Computed values

r²SCAN+rVV10 run on bare Ru(0001) surface, reaction Ru(chd)(CO)3 → C9H7O3Ru* + H* (by C-H scission; Ru(chd)(CO)3 = tricarbonyl(1,3-cyclohexadiene)ruthenium) at a full inhibitor layer of 3-hexyne (bound by hexyne → C6H9* + ½ H2; 3.2 per nm²), less one molecule per cell,, A = 1.57 nm² per cell finished: partial charge of the reacting C atom at the transition state from Bader analysis = -0.08 e, partial charge of the reacting H atom at the transition state from Bader analysis = -0.14 e
r²SCAN+rVV10 run on bare W(110) surface, reaction Ru(tmm)(CO)3 → C7H5O3Ru* + H* (by C-H scission; Ru(tmm)(CO)3 = tricarbonyl(trimethylenemethane)ruthenium) at a full inhibitor layer of acetic acid (bound by AcOH → C2H3O2* + ½ H2; 7.4 per nm²), less one molecule per cell,, A = 1.48 nm² per cell finished: partial charge of the reacting C atom at the transition state from Bader analysis = -0.35 e, partial charge of the reacting H atom at the transition state from Bader analysis = -0.23 e
r²SCAN+rVV10 run on otherwise H-terminated 4H-SiC(000-1) with bilayer steps, reaction NH3(g) → NH2* + H* (dissociative adsorption; NH2 goes to the Si atom and H to the C atom) at an atom of a step's edge and a top atom bonded to it (bare Si and bare C), A = 2.62 nm² per surface cell finished: QTAIM (Bader) charge of the reacting C atom at the transition state = -2.71 e, QTAIM (Bader) charge of the reacting Si atom at the transition state = 2.96 e, QTAIM (Bader) charge of the reacting N atom at the transition state = -1.41 e, QTAIM (Bader) charge of the reacting H atom at the transition state = 0.41 e
r²SCAN+rVV10 run on bare Cu(111) surface, reaction Hf(NMe2)4 → C8H23HfN4* + H* (by C-H scission; Hf(NMe2)4 = tetrakis(dimethylamido)hafnium) at a full inhibitor layer of acetic acid (bound by AcOH → C2H3O2* + ½ H2; 6.7 per nm²), A = 1.48 nm² per cell (remark: the inhibitors move aside, over an unknown barrier) finished: partial charge of the reacting C atom at the transition state from Bader analysis = 0.52 e, partial charge of the reacting H atom at the transition state from Bader analysis = -0.15 e
r²SCAN+rVV10 run on bare Mo(110) surface, reaction InCp → C5H4In* + H* (by C-H scission; InCp = (cyclopentadienyl)indium), A = 1.12 nm² per cell finished: partial charge of the reacting C atom at the transition state from Bader analysis = -0.49 e, partial charge of the reacting H atom at the transition state from Bader analysis = -0.13 e
r²SCAN+rVV10 run on α-cristobalite SiO2(101) with 4.9 single silanols per nm², etch step (*CH2)SiF2(CH3) + HF(g) → *CH3 + SiF3(CH3)(g) (HF breaking the last Si-C back bond), 1.63 nm² cell (remark: charges from the smooth valence density) finished: net atomic charge of the reacting C in the TS from Bader analysis = -1.38 e, net atomic charge of the reacting Si in the TS from Bader analysis = 3.08 e, net atomic charge of the reacting F in the TS from Bader analysis = -0.79 e, net atomic charge of the reacting H in the TS from Bader analysis = 0.49 e
r²SCAN+rVV10 run on bare TiN(100), reaction RuCp2 → C10H9Ru* + H* (by C-H scission, on the surface's metal atoms; RuCp2 = bis(cyclopentadienyl)ruthenium) at a full inhibitor layer of aniline (bound by aniline → C6H6N* + ½ H2; 4.5 per nm²), less one molecule per cell,, 1.78 nm² cell (remark: an unconfirmed saddle) finished: partial charge of the reacting C atom at the transition state from Bader analysis = -0.45 e, partial charge of the reacting H atom at the transition state from Bader analysis = 0.41 e